First-principles data

Formula & Symmetry & System & Theory & Remark & Result & measured \\
\hline
Mo$_{3}$CrN$_{4}$ & #164 & P3m1 atomic arrangement with 12% mixed pairs & PET-OMat-S (machine-learned potential) & - & energy relative to the P$\bar{3}$m1 ordering 0.004 meV per atom & - \\
rhombohedral perovskite KNbO$_{3}$ & - & under biaxial strain of +2% in the (0001) plane, other dimensions fixed & DFT-LDA & - & energy difference ΔE with respect to the unstrained lattice 11.38 meV per atom; average in-plane stress (tensile positive) 6.875 GPa & - \\
ZnCdC2O6 & R-3 & - & r2SCAN+D3(BJ)-ATM & - & theoretical smallest valence-to-conduction band gap at the same k-point 4.787 eV & - \\
Ba2Zr2Ge3O12 & R-3 & - & DFT (PBEsol) & - & atomic volume 12.1 A^3/atom & - \\
AgCu$_{3}$OS & #160 & - & GW (G0W0 from PBE) & - & theoretical smallest valence-to-conduction band gap at the same k-point 1.788 eV & - \\
Bi$_{2}$RuAlO$_{6}$ & #225 & at 8 gigapascals & DFT (PBEsol) & - & atomic volume 11.0 A^3/atom & - \\
W$_{3}$S$_{5}$Te & - & nanosheet & DFT-LDA & - & theoretical E$_{g}$ 1.91 eV & - \\
HfRu2NiSi4 & Pm & - & PET-OMat-S (machine-learned potential) & - & atomic volume 14.5 A^3/atom & - \\
Ta$_{2}$NbWO$_{8}$ & #44 & under biaxial strain of -0.8% in the (001) plane & DFT (PBEsol) & - & maximum first-shell bond length around oxygen 2.147 Å; ε$_{⊥}$ (normal to the (001) plane) 1.026 % & - \\
In$_{2}$AlP$_{2}$As & #44 & uniaxially strained by -3% along [010], zero transverse strain & DFT (PBEsol) & - & effective mass of electrons 0.09 m₀ & - \\
WMoSe4 & P-6m2 & +3% biaxial strain in the (0001) plane & PET-OMat-S+D3(BJ) (machine-learned potential) & - & energy difference ΔE with respect to the unstrained lattice 23.27 meV per atom; average in-plane stress (tensile positive) 6.010 GPa & - \\
L12 La$_{3}$In & #221 & under biaxial strain of +2% in the (110) plane & MACE-MPA-0 (machine-learned potential) & - & energy difference ΔE with respect to the unstrained lattice 6.075 meV per atom; average in-plane stress (tensile positive) 1.450 GPa & - \\
ThNi$_{2}$Ge$_{2}$ & #129 & - & DFT (r2SCAN) & - & calculated density 9.908 g/cm3; average distance from each atom to its closest neighbor 2.541 Å; a 4.167 Å; c lattice constant 9.550 Å; average distance from the Ni site to its first coordination shell 2.399 Å & - \\
kesterite Cu$_{2}$ZnSnSe$_{4}$ & #82 & ε_[001] = -3%, uniaxial & PET-OMAD-S (machine-learned potential) & - & energy difference ΔE with respect to the unstrained lattice 2.345 meV per atom; σ$_{uniaxial}$ (tensile > 0) -1.056 GPa & - \\
YScGa$_{4}$N$_{6}$ & #8 & under biaxial strain of +2.4% in the (001) plane, other dimensions fixed & rev-vdW-DF2 & - & hole conductivity effective mass (directional harmonic mean) 2.223 m₀ & - \\
ordered Ge$_{0.75}$Si$_{0.25}$ & #156 & under biaxial strain of -1.5% in the (0001) plane & DFT (PBEsol) & - & energy difference ΔE with respect to the unstrained lattice 6.062 meV per atom; average in-plane stress (tensile positive) -2.978 GPa & - \\
ordered Si$_{0.5}$Sn$_{0.5}$ & #51 & ε_[010] = -2%, uniaxial & GFN1-xTB (tight binding) & - & energy difference ΔE with respect to the unstrained lattice 2.113 meV per atom; σ$_{uniaxial}$ (tensile > 0) -1.240 GPa & - \\
ordered Si$_{0.5}$Ge$_{0.25}$Sn$_{0.25}$ & #115 & - & PET-OMat-S (machine-learned potential) & without LO-TO splitting & highest Γ-point phonon frequency 363 cm⁻¹ & - \\
fcc Ni & - & - & DFT (PBE) & - & average DOS within approximately ±0.2 eV of the Fermi level 1.587 states/eV per atom; Fermi velocity averaged over the Fermi surface 2.936 10⁵ m/s; spin polarization near the Fermi level -78.53 %; maximum site-projected spin moment 0.653 Bohr magnetons & ordered moment = 0.6 μB (fcc, for Ni, 0 K, neutron diffraction) \\
Cd$_{2}$ZnTe$_{3}$ & #119 & ε_[001] = -3%, uniaxial & DFT (PBEsol) & - & lowest zone-center optical phonon frequency (negative if imaginary) 30.64 cm⁻¹ & - \\
cubic AlLaO3 & Pm-3m & +2% uniaxial strain along [110] & DFT (r2SCAN) & - & effective mass of electrons 0.55 m₀ & - \\
Mg$_{3}$MnO$_{4}$ & #221 & under biaxial strain of +2% in the (001) plane, other dimensions fixed & DFT (PBEsol) & - & average distance from each atom to its closest neighbor 2.131 Å; shortest Mg nearest-neighbour distance 2.131 Å; maximum first-shell bond length around magnesium 2.174 Å & - \\
Ti2MoGeSi5 & Cm & on the lattice of MoW2GeSi5 & DFT (PBEsol) & - & average DOS within approximately ±0.2 eV of the Fermi level 0.473 states/eV per atom & - \\
Ni$_{3}$Pd & #65 & at 16 gigapascals & WC & doubtful: the average over energy may be far from the value at the Fermi level itself, and can even change the other way & average DOS within approximately ±0.2 eV of the Fermi level 1.409 states/eV per atom & - \\